When NaCd(BF4)F2 (C2) is calculated with r2SCAN, the mean Bader charge (Na) is 0.92 e, the mean Bader charge (Cd) is 1.53 e, the mean Bader charge (B) is 2.52 e and the mean Bader charge (F) is -0.83 e.
We ran r²SCAN+rVV10 on K7O2I3 (No. 65) and found that its mean Bader charge (K) is 0.79 e, its mean Bader charge (O) is -1.52 e and its mean Bader charge (I) is -0.83 e.
We ran r2SCAN on Nb2CrRh (No. 123) and found that its mean Bader charge (Nb) is 0.74 e, its mean Bader charge (Cr) is -0.26 e and its mean Bader charge (Rh) is -1.21 e.
We ran r²SCAN+U+rVV10 on RbAgMn2Br6 (C2/c) and found that its mean Bader charge (Rb) is 0.84 e, its mean Bader charge (Ag) is 0.50 e, its mean Bader charge (Mn) is 1.32 e and its mean Bader charge (Br) is -0.66 e.
When Fr3InSb2 (Ibam) is calculated with r²SCAN+rVV10, the mean Bader charge (Fr) is 0.68 e, the mean Bader charge (In) is 0.39 e and the mean Bader charge (Sb) is -1.21 e.
We ran r²SCAN+rVV10 on Ag2HgSnS4 (I-42m) and found that its mean Bader charge (Ag) is 0.43 e, its mean Bader charge (Hg) is 0.60 e, its mean Bader charge (Sn) is 1.58 e and its mean Bader charge (S) is -0.76 e.
When K2LaTa5O15 (No. 127) is calculated with r2SCAN, the mean Bader charge (K) is 0.88 e, the mean Bader charge (La) is 2.19 e, the mean Bader charge (Ta) is 3.07 e and the mean Bader charge (O) is -1.29 e.
When Sc4Pt3 (No. 166) is calculated with r2SCAN, the mean Bader charge (Sc) is 1.63 e and the mean Bader charge (Pt) is -2.17 e.